DFT results

According to RPBE, Cu_6 on O-terminated TiN(111), O filling every site of the next N layer (most stable structure located, not reacted with the substrate) (remark: the same calculation in r2SCAN+rVV10 missed its lab check; an idealized termination) has a binding energy per atom against isolated adatoms (positive if bound) of 0.90 eV, an energy to detach one atom as an isolated adatom of 1.60 eV, an energy per atom relative to the bulk metal of 1.06 eV, a binding energy per atom against free atoms (positive if bound) of 1.98 eV, an energy to split into adsorbed clusters of 4 and 2 atoms of 1.72 eV and an energy to split into adsorbed clusters of 3 and 3 atoms of 0.93 eV.
According to rev-vdW-DF2, the surface reaction HfNBr2_ads → HfBr2_ads + N_ads on HfN(100) terminated by both Hf and N atoms (remark: this method puts whole depositions too far uphill; the program warned about an electronic state) has a reaction energy (each species adsorbed separately) of 2.45 eV.
According to PBEsol on r2SCAN+rVV10 geometries, Sr in place of Hf at the 180° domain wall on (010) in polar orthorhombic (Pca21) HfO2 (with the tetragonal pattern kept and the polar layers in register, charge -2, defect at (0, 0, 0) of the non-polar parent's cell, one defect per 53 Å² of wall, wall moving with oxygen staying in its cation tetrahedron) (remark: not checked against measurements; the wall slides freely from some places; uncorrected for its images' field, which can attract the wall) has a highest overall climb for the wall to pass the defect (easier direction) of 0.440 eV and a highest overall climb for the wall to pass the defect (harder direction) of 0.440 eV.
At the ωB97M(2)//PBE0-D3(BJ) level, the gas-phase reaction SnH3(NEt2) → SnH3(NHEt) + C2H4 (remark: not checked against measurements) shows a reaction enthalpy at 298 K of 76.2 kJ/mol.
According to HSE06 ΔSCF on r2SCAN+rVV10 geometries, a Hf atom (in C9H24HfN3; bonded to 3 N, and to O of the surface) of the adsorbed product of the step O-H* + Hf(NEtMe)4 → O-Hf(NEtMe)3* + HNEtMe on amorphous SiO2 surface with OH at an areal density of 4.1 nm⁻² (adsorbate coverage of 0.69 per nm²) (remark: not checked against measurements; one small patch, and a learned potential made the glass; the surface is metastable, as it has a lower form; the product may have lower forms; less sure for a transition metal in a compound) has a core-level Hf 4f7/2 binding-energy shift (relative to Hf bonded to 4 N in gaseous Hf(NEtMe)4) of 1.07 eV.
At the transition-state theory on rev-vdW-DF2//r2SCAN+rVV10 level, the reaction AsH3(g) → AsH2* + H* (dissociative adsorption; AsH2 goes to the Si atom and H to the C atom) at the two atoms of one dimer (bare Si and bare C) on clean Si(001) 2×1 (surface cell area 2.36 nm²) (remark: r2SCAN+rVV10 missed its lab check on barriers) shows a log10 of the rate constant of crossing the barrier in s⁻¹ (from the adsorbed state, 800 °C) of 10.3 and a log10 of the rate constant of crossing the barrier in s⁻¹ (from the adsorbed state, 1000 °C) of 10.7.
At the RPBE//rev-vdW-DF2 level, Si2H6 on (CH3)3CN-precovered Mo(110) (2.9 (CH3)3CN/nm²) (1.75 nm² surface supercell) (remark: the same calculation in rev-vdW-DF2 missed its lab check on clean surfaces; it may split as it lands) shows an adsorption energy (negative if bound) of 0.24 eV.
At the r2SCAN level, C at the Rh(111)/TaN(0001) coincidence interface with N-terminated WC-type TaN (energetically preferred site, 1.00 nm² of interface per solute atom, 16:13 surface cells matched at 13.9°, mismatch strain of 1.5% and 1.5% taken up by TaN) (remark: an idealized interface, with no sites tried inside the TaN) shows a shortest C-Rh distance from the solute of 1.96 Å, a Bader charge of the C solute of -0.52 e and a Voronoi volume of the C solute of 10.5 Å³.
According to CCSD(T)//ωB97X-D3(BJ), e + SnH3(NH2) → H + SnH2(NH2)+ + 2e (dissociative ionization, gas phase) (remark: not checked against measurements) has a thermochemical threshold energy at 0 K of 10.02 eV.
At the transition-state theory on optB88-vdW//r2SCAN+rVV10 level, the reaction [C4H4N]* + MoCl5 → Cl* + [C4H4N]MoCl4 at a full inhibitor layer of pyrrole (bound by pyrrole + OH* → C4H4N* + H2O; 2.7 per nm²), less one molecule per cell, on amorphous Al2O3 with 7.2 OH per nm² (1.11 nm² cell, gas at 10 Pa) (remark: not checked against measurements; from a constrained structure, not a true saddle; in the adsorbed product the ligand only bridges to the surface; one patch of a glass that a learned potential made; the slab has a lower form; with estimated vibrations) shows a log10 of the reverse rate constant in s⁻¹ (400 °C) of 11.5.
According to r2SCAN+rVV10, one Li atom on free-standing pristine monolayer 1T-HfS2 (where it lands) (remark: the spin state depends on the k-mesh) has a Hirshfeld moment of Li of 0.00 μB and a net spin moment of 1 μB.
At the ωB97X-D3(BJ) level, gaseous MoCl5(NHMe2) (name: pentachloro(dimethylamine)molybdenum) shows a zero-point energy of 2.849 eV.
According to r2SCAN+rVV10, Cd-doped wurtzite ZnO with Cd on 50% of cation sites (σ = 0, single SQS configuration, Zn24Cd24O48) has an effective coordination number of Zn of 4.0, a mean bond length of Zn of 1.977 Å, an effective coordination number of Cd of 4.0, a mean bond length of Cd of 2.182 Å, an effective coordination number of O of 3.7 and a mean bond length of O of 2.053 Å.
According to r2SCAN+rVV10 on r2SCAN geometries, one extra Cs atom in 7% F fluorosilicate glass (SiOF) (charge state q = +1, electron chemical potential at midgap, average over the cells' most stable sites) (remark: not checked against measurements; the glass is a bond-switching model) has a solution energy (against bulk Cs) of -3.16 eV and a solution energy (against a free Cs atom) of -3.92 eV.
According to PBEsol, the band of the antisymmetric C-H stretch of CH3 bonded to N (mixed with the C-H stretch of CH3 bonded to N; the lower in wavenumber of 2 such; 5 modes per cell) at the reacting site after the step N-H* + Hf(NMe2)4 → N-Hf(NMe2)3* + HNMe2 on AlN(10-10) with NH2 and H coadsorbed one per site on all first-layer Al and N atoms respectively (0.9 nm² supercell) (remark: not checked against measurements; the product may have lower forms; rough, from few k-points) has an infrared intensity (per cell, summed over both in-plane directions) of 230 km/mol.
At the transition-state theory on optB88-vdW//r2SCAN+rVV10 (no better than guessing on published processes) level, the initial uptake of dichlorobis(cyclopentadienyl)hafnium after the inhibitor aniline (100 Pa; a full layer wherever it stays) on clean tungsten (110) versus OH-terminated amorphous SiO2 (4.1 OH/nm²) (precursor partial pressure 10 Pa) (remark: r2SCAN+rVV10 missed its lab check on sticking probabilities; first steps on ideal surfaces, not a film's selectivity; one patch of a glass that a learned potential made; the reference surface relaxed to a lower form; the slab has a lower form; this approach missed its lab check on selectivity; uptake on SiO2 may be too low; uptake on W(110) may be too high) shows a log10 of the uptake rate on W(110) over that on SiO2 (250 °C) of 0.7 and a log10 of the uptake rate on W(110) over that on SiO2 (350 °C) of 0.8.